First-principles data

BEEF-vdW predicts that the (1 0 0) face of LuAu$_3$ intermetallic in Pmmn (7.4 Å film) has a work function of 4.4 eV.
WC predicts that Hf3CuGa3 in C2/m has a density of states within about 0.4 eV of the Fermi level of 0.575 states/eV per atom.
BLYP gives Pt substituting for Ag (10-fold site) in SrAgO2 in C2/m (1 in 6) a net spin moment of the cell of 1 μB and a largest spin moment on one atom of 0.500 μB.
r²SCAN predicts that ScTiNi$_4$Al$_2$ intermetallic in P4/mmm has a calculated band gap of 0.0 eV.
r2SCAN+D3(BJ) predicts that a two-dimensional crystal of GaSnTe (gallium tin telluride) in R-3m (2 layers) has a calculated band gap of 0.0 eV.
LDA predicts that a neutral V$_{\mathrm{Mg}}$ center in Mg$_2$TiIn$_3$S$_8$ (magnesium titanium indium sulfide) in R-3m (28-atom cell) has a net spin moment of the cell of 0.000 μB and a largest spin moment on one atom of 0.000 μB.
mTASK predicts that Hf$_4$ZrSnN$_8$ (hafnium zirconium tin nitride) in Amm2 has a mean electron mass of 0.49 m_e.
AM05 predicts that a Ge$_{\mathrm{Bi}}$ center in LiBi intermetallic in P4/mmm (1 in 16) has a density of states within about 0.4 eV of the Fermi level of 0.342 states/eV per atom.